Calculated properties

Within GGA-PBE, Sn2Fe2Mn2Pr (Pnnm) is found to have a formation energy from the elements of -0.04 eV atom⁻¹.
Co5Rh2Ru2Ta3 (Pmm2) (+1.5% biaxial strain in the (001) plane) was studied in MACE-MPA-0 (machine-learned potential), where its energy difference ΔE with respect to the unstrained lattice equals 5.770 meV per atom and its mean biaxial stress (tension positive) equals 4.373 GPa.
Al2AsSb (P-4m2) (-1% uniaxial strain along [110]) was studied in HSE, where its computed band-gap energy equals 1.41 eV.
NbTi3N4 (Pm-3m) was studied in SevenNet-l3i5 (machine-learned potential), where its formation energy from the elements equals -1.56 eV atom⁻¹.
In the lab, unstrained NaOH (Cmcm) shows a density of 2.03 g/cm³. monoclinic NaOH (+2.25% biaxial strain in the (010) plane) was studied in GGA-PBEsol, where its lattice parameter along the a axis equals 3.483 Å, its lattice parameter b equals 3.347 Å, its density equals 2.060 g/cm³, its average distance from each atom to its closest neighbor equals 1.422 Å, its shortest bond length from H to its first coordination sphere equals 0.978 Å and its longest center-to-vertex distance in the H coordination polyhedron equals 0.978 Å.
Within PBE+D3(BJ), HfSn3S7Se (P3m1) (at 4.5 GPa) is found to have a V/N of 20.5 Å3/atom.
CuF (I4/mmm) was studied in vdW-DF, where its magnetic moment equals 0.00 μB/atom.
SnSi11 (Cm) was studied in MACE-MPA-0 (machine-learned potential), where its minimum optical phonon frequency ω_min at the Γ point (imaginary modes negative) equals 80.98 cm⁻¹.
AlBNSb (Pmm2) was studied in LAK, where its DOS within ~0.2 eV of EF equals 0.219 states/eV per atom and its mean carrier speed at the Fermi energy equals 7.742 10⁵ m/s.
V2In4O7 (P-3m1) was studied in r²SCAN, where its magnetic moment equals 0.00 μB/atom.
ZrHfAl4C5 (R3m) (at 4.5 GPa) was studied in DFT-LDA, where its V/N equals 11.3 Å3/atom.
ScYAl2O6 (Imm2) was studied in HSE, where its computed Eg^dir equals 5.571 eV.